{"compound": "PbNiF6", "space_group": "R-3", "method": "HSE06 (on a learned potential's structures, which DFT didn't relax again where its forces were small, with any size correction from that potential's own relaxations, and in HSE06's lattice)", "migration barrier for F by vacancies along the easiest path, by HSE06 [eV]": 0.789}